formula; system; theory; remark; result
N2H4* → NH2NH* + H* on Mo(321) precovered with 10.8 F/nm²; surface cell area 1.11 nm²; harmonic transition-state theory on optB88-vdW//rev-vdW-DF2; the same calculation in rev-vdW-DF2 missed its lab check on clean surfaces' barriers; log10(k_rev/s⁻¹) at 300 °C, per site at unit coverages 3.3
elementary step CC(O)O* → CO2* + C* over Ru(10-15) in the presence of 14.8 preadsorbed O* per nm²; A = 1.35 nm²; harmonic transition-state theory on RPBE//rev-vdW-DF2; "the surface itself rearranges; the layer rearranges into a higher form than its reference, and a lower one may exist; the search may have missed a lower arrangement of the layer"; log10(k_rev/s⁻¹) at 300 °C, per site at unit coverages -6.9
Si3H8* + Cl* → SiH3SiH2SiH2* + HCl* step on Si-terminated Mo3Si(110) bearing a Cl precoverage of 8.9 atoms per nm²; A = 1.35 nm²; harmonic transition-state theory on r2SCAN+rVV10//rev-vdW-DF2; "the same calculation in rev-vdW-DF2 missed its lab check on clean surfaces' barriers; the surface itself rearranges; the layer rearranges into a higher form than its reference, and a lower one may exist; an adsorbed state may be short-lived; the barrier may be too high, as the path starts above the reactants' lowest state"; log10(k_rev/s⁻¹) at 300 °C, per site at unit coverages -19.0
the reaction SiCl3N(C(CH3)(NCH(CH3)2))(CH(CH3)2)* → SiCl2N(C(CH3)(NCH(CH3)2))(CH(CH3)2)* + Cl* on Ni/Si-terminated NiSi(010) (axes b < a < c); -; harmonic transition-state theory on optB88-vdW//rev-vdW-DF2; the same calculation in rev-vdW-DF2 missed its lab check on barriers; "log10(k_rev/s⁻¹) at 300 °C, per site at unit coverages -4.6; log10 of the reaction probability per gas-surface collision at 300 °C -0.6"
reaction Cu(dmap)2* → Cu(CH3N(CH2)CH2CH(CH3)O)(dmap)* + H* on Al/Cu-terminated θ-CuAl2(101); dmap: 1-dimethylamino-2-propoxide; harmonic transition-state theory on RPBE//rev-vdW-DF2; "the surface itself rearranges; it probably has a faster way to split"; log10(k_rev/s⁻¹) at 300 °C, per site at unit coverages -1.7
elementary step SiH2I2* → SiHI2* + H* on the Si termination of tetragonal WSi2(112) at 5.6 nm⁻² I precoverage; A = 1.24 nm²; harmonic transition-state theory on optB88-vdW//rev-vdW-DF2; "the same calculation in rev-vdW-DF2 missed its lab check on clean surfaces' barriers; the surface itself rearranges; the layer rearranges into a higher form than its reference, and a lower one may exist; the layer has a lower arrangement that the search missed; the barrier may be too high, as the path starts above the reactants' lowest state; may include a further rebuilding of the surface; a lower path, on which other bonds change too, may exist"; log10(k_rev/s⁻¹) at 300 °C, per site at unit coverages -4.5
reaction Rh(EtCp)(cod)* + O* → Rh(cyclo[CH2CH2CHCHCH2CHCHCH])(EtCp)* + OH* on Rh(111); cod: 1,5-cyclooctadiene; harmonic transition-state theory on rev-vdW-DF2; "this method missed its lab check on barriers; an adsorbate's ring lies on the surface, and has nearly left its metal"; log10(k_rev/s⁻¹) at 300 °C, per site at unit coverages -10.5
the reaction SiH3CH3* → SiH2CH3* + H* on Si-terminated NbSi2(10-12) precovered with 5.2 I per nm²; 1.53 nm² cell; harmonic transition-state theory on rev-vdW-DF2; "this method missed its lab check on clean surfaces' barriers; the layer rearranges into a higher form than its reference, and a lower one may exist; the surface itself rearranges"; log10(k_rev/s⁻¹) at 300 °C, per site at unit coverages 8.7
the reaction SiH2Cl2* → SiH2Cl* + Cl* on Ru/Si-terminated CsCl-type RuSi(110) precovered with 16.5 Ru per nm²; 0.97 nm² cell; harmonic transition-state theory on optB88-vdW//rev-vdW-DF2; "the same calculation in rev-vdW-DF2 missed its lab check on clean surfaces' barriers; the surface itself rearranges; the program warned about an electronic state; an adsorbed state may be short-lived; a lower path, on which other bonds change too, may exist; the path may rise further; only an estimate, as no saddle converged"; log10(k_rev/s⁻¹) at 300 °C, per site at unit coverages -9.4
step Al(Me-amd)I2_ads → Al(Me-amd)I_ads + I_ads over Al/Ir-terminated IrAl(110); Me-amd: N,N'-dimethylacetamidinate; harmonic transition-state theory on rev-vdW-DF2; "this method missed its lab check on barriers; the barrier may be too low, as DFT didn't follow the whole path"; "log10(k_rev/s⁻¹) at 300 °C, per site at unit coverages 3.7; log10 of the reaction probability per gas-surface collision at 300 °C 0.0"
the reaction SiH3CH3* → SiH2CH3* + H* on Co/Si-terminated CoSi(100) precovered with 13.7 Si per nm²; 1.17 nm² cell; harmonic transition-state theory on RPBE//rev-vdW-DF2; -; "log10(k_rev/s⁻¹) at 300 °C, per site at unit coverages -4.2; log10 of the reaction probability per gas-surface collision at 300 °C -11.1"
Cl2* -> 2 Cl* on Si-terminated NiSi2(111); -; harmonic transition-state theory on r2SCAN+rVV10//rev-vdW-DF2; "the same calculation in rev-vdW-DF2 missed its lab check on barriers; no saddle, as the path falls straight to the products; a reactant or product has no intact minimum"; log10(k_rev/s⁻¹) at 300 °C, per site at unit coverages -25.8